Simulation summary

compound	symmetry	case	functional	remark	result
ZrNb2C2 (zirconium niobium carbide)	R-3m	with the lattice vectors of TaNb2C2	r2SCAN meta-GGA	-	out-of-plane (c-axis) ρλ product 25.18 10⁻¹⁶ Ω m²
FeSi-type ruthenium monosilicide	P213	under uniaxial strain of +0.5% in the [110] direction	DFT (PBEsol)	-	volume 12.9 Å³/atom
Mo-Rh-Ag compound Mo2Rh3Ag3	Amm2	-	DFT (PBEsol)	without LO-TO splitting	highest phonon wavenumber at q = 0 (without LO–TO splitting) 241 cm^-1
Mn2Fe2HfZrSi4	C222	-	DFT (PBEsol)	-	total magnetic moment per atom 0.59 μB per atom
K3Cu2AgC6	C2/m	-	DFT (PBEsol)	doubtful: it relaxed to a cell whose proportions differ from the given one's by over 8%	bulk modulus K 35 GPa
B20 RuGe	P213	under uniaxial strain of -1% in the [110] direction	SevenNet-0 (machine-learned potential)	-	volume 14.7 Å³/atom
Li4CdN2 (lithium cadmium nitride)	R-3m	-	DFT (PBEsol)	-	εs 11.1
Y-La-Ni compound Y2LaNi	P4mm	-	r2SCAN+rVV10	-	N(E) within ~0.2 eV of EF 1.385 states/eV per atom; Fermi-surface average of vF 2.637 10⁵ m/s
BiTeS	C2/m	+1.2% uniaxial strain along [010]	DFT (PBEsol)	-	E(ε) − E(0) 0.533 meV/atom; stress along the uniaxial loading direction (positive for tension) 0.468 GPa
Cu2CdGeTeSSe2	Cm	-	GW (G0W0@HSE06)	-	computed band gap Eg 0.80 eV
ScAl2Ga2N5	R3m	-	MACE-MPA-0 (machine-learned potential)	-	Hill-averaged shear modulus GH 43.70 GPa; Young's modulus (Voigt–Reuss–Hill average) 119.8 GPa; single-crystal elastic constant C11 299.2 GPa; single-crystal elastic constant C12 111.8 GPa; single-crystal elastic constant C13 74.33 GPa; single-crystal elastic constant C33 282.1 GPa
HfCuSi2 (hafnium copper silicide)	P4/nmm	-2.4% (001) biaxial strain	r2SCAN meta-GGA	-	out-of-plane strain normal to (001) 2.507 %